Computed values

a-Al2O3-coated a-InGaZnO4, added F atom (bonded to 1 Al at 1.76 Å and 1 In at 2.28 Å with an angle of 134°; 0.4 Å into the amorphous Al2O3 from the interface) at an O vacancy with added H and F (charge +2; 0.1 Å into the amorphous Al2O3 from the interface) in a stack by HSE06 hybrid DFT (remark: one small model of the interface; includes a wider rearrangement of the stack) => net charge on F from ground-state IAO population analysis -0.51 e